First-principles data

Cu<sub>2</sub>BeSiSe<sub>4</sub> (No. 121) was studied in DFT-r2SCAN, where its density ρ equals 5.06 g/cm³ and its atomisation energy per atom equals 3.77 eV atom⁻¹.
Within DFT-r2SCAN, LuPt<sub>2</sub>Si (No. 62) is found to have a density ρ of 14.63 g/cm³, a ΔE vs. competing phases of -13 meV/atom, an atomisation energy per atom of 6.33 eV atom⁻¹ and an electronic DOS g(E<sub>F</sub>) of 0.34 per eV per atom.
Within DFT-r2SCAN, L21-ordered Fe<sub>2</sub>CoSi is found to have a density ρ of 7.39 g/cm³, a ΔE vs. competing phases of 181 meV/atom, an atomisation energy per atom of 4.82 eV atom⁻¹ and an electronic DOS g(E<sub>F</sub>) of 0.67 per eV per atom.
Within DFT-r2SCAN, double perovskite UMgBa2O6 is found to have a density ρ of 7.12 g/cm³, a ΔE vs. competing phases of -18 meV/atom and an atomisation energy per atom of 6.14 eV atom⁻¹.
Within DFT-r2SCAN, YbY2Th2 (R-3m) is found to have a density ρ of 8.19 g/cm³, a ΔE vs. competing phases of 25 meV/atom, an atomisation energy per atom of 4.41 eV atom⁻¹ and an electronic DOS g(E<sub>F</sub>) of 1.16 per eV per atom.
Within DFT-r2SCAN, Rb<sub>2</sub>Na<sub>2</sub>Au<sub>2</sub>Te<sub>5</sub> (No. 44) is found to have a density ρ of 5.72 g/cm³, a ΔE vs. competing phases of 40 meV/atom, an atomisation energy per atom of 2.71 eV atom⁻¹ and an electronic DOS g(E<sub>F</sub>) of 0.04 per eV per atom.
Within vdW-DF3-opt2, KCdI<sub>3</sub> (No. 161) is found to have a density ρ of 4.53 g/cm³.
Within DFT-r2SCAN, Ba3Sr2Ge3 (Fmmm) is found to have a density ρ of 4.64 g/cm³, an atomisation energy per atom of 3.29 eV atom⁻¹ and an electronic DOS g(E<sub>F</sub>) of 0.355 per eV per atom.
HfTi<sub>2</sub>Sb (No. 63) was studied in DFT-r2SCAN, where its density ρ equals 8.79 g/cm³, its ΔE vs. competing phases equals 53 meV/atom, its atomisation energy per atom equals 4.97 eV atom⁻¹ and its electronic DOS g(E<sub>F</sub>) equals 0.78 per eV per atom.
Within DFT-r2SCAN, CuAuS (No. 67) is found to have a density ρ of 7.35 g/cm³, a ΔE vs. competing phases of 73 meV/atom and an atomisation energy per atom of 3.55 eV atom⁻¹.
CaAsN (No. 62) was studied in DFT-r2SCAN, where its density ρ equals 4.46 g/cm³, its atomisation energy per atom equals 3.87 eV atom⁻¹ and its electronic DOS g(E<sub>F</sub>) equals 0.039 per eV per atom.
Within DFT-r2SCAN, SrNi2Sb2 (I4/mmm) is found to have a density ρ of 7.00 g/cm³, a ΔE vs. competing phases of 7 meV/atom, an atomisation energy per atom of 3.80 eV atom⁻¹ and an electronic DOS g(E<sub>F</sub>) of 0.46 per eV per atom.
Be<sub>2</sub>TaN<sub>3</sub> (No. 164) was studied in DFT-r2SCAN, where its density ρ equals 7.23 g/cm³, its ΔE vs. competing phases equals 175 meV/atom and its atomisation energy per atom equals 6.05 eV atom⁻¹.
Within DFT-r2SCAN, TcIr<sub>7</sub> (No. 225) is found to have a density ρ of 21.14 g/cm³, a ΔE vs. competing phases of 38 meV/atom, an atomisation energy per atom of 7.09 eV atom⁻¹ and an electronic DOS g(E<sub>F</sub>) of 0.91 per eV per atom.
Nb<sub>3</sub>Ru<sub>5</sub>B<sub>2</sub> (No. 127) was studied in DFT-r2SCAN, where its density ρ equals 10.08 g/cm³, its ΔE vs. competing phases equals -57 meV/atom, its atomisation energy per atom equals 6.83 eV atom⁻¹ and its electronic DOS g(E<sub>F</sub>) equals 0.20 per eV per atom.
Within DFT-r2SCAN, Ti<sub>2</sub>Os (No. 139) is found to have a density ρ of 10.33 g/cm³, a ΔE vs. competing phases of 44 meV/atom, an atomisation energy per atom of 6.36 eV atom⁻¹ and an electronic DOS g(E<sub>F</sub>) of 1.04 per eV per atom.
Within DFT-r2SCAN, Cs<sub>2</sub>AsP<sub>2</sub> (No. 69) is found to have a density ρ of 3.55 g/cm³, a ΔE vs. competing phases of 14 meV/atom and an atomisation energy per atom of 2.79 eV atom⁻¹.
Within DFT-r2SCAN, (H3O)LiSeO4 (Cc) is found to have a density ρ of 2.42 g/cm³, a ΔE vs. competing phases of 20 meV/atom and an atomisation energy per atom of 3.65 eV atom⁻¹.
Within DFT-r2SCAN, lithium zinc arsenide (No. 62) is found to have a density ρ of 4.81 g/cm³, a ΔE vs. competing phases of 50 meV/atom and an atomisation energy per atom of 2.54 eV atom⁻¹. Experimentally, LiZnAs (zincblende, F-43m) has a density of 4.58 g/cm³.
Cd<sub>5</sub>Se<sub>4</sub>I<sub>2</sub> (No. 115) was studied in optB86b-vdW, where its density ρ equals 5.32 g/cm³ and its ΔE vs. competing phases equals 7 meV/atom.
SrMg<sub>5</sub> (No. 191) was studied in DFT-r2SCAN, where its density ρ equals 2.08 g/cm³, its ΔE vs. competing phases equals 19 meV/atom, its atomisation energy per atom equals 1.78 eV atom⁻¹ and its electronic DOS g(E<sub>F</sub>) equals 0.53 per eV per atom.
Within DFT-r2SCAN, HgGe<sub>6</sub>Si<sub>12</sub>N<sub>24</sub> (No. 174) is found to have a density ρ of 4.65 g/cm³ and an atomisation energy per atom of 5.32 eV atom⁻¹.
Within optB86b-vdW, Li<sub>7</sub>Cu<sub>4</sub>Cl<sub>3</sub> (No. 65) (spin polarization neglected) is found to have a density ρ of 3.13 g/cm³ and an electronic DOS g(E<sub>F</sub>) of 0.169 per eV per atom.
Within DFT-r2SCAN, ScTiB<sub>4</sub> (No. 191) is found to have a density ρ of 4.08 g/cm³, a ΔE vs. competing phases of 0 meV/atom, an atomisation energy per atom of 6.57 eV atom⁻¹ and an electronic DOS g(E<sub>F</sub>) of 0.25 per eV per atom.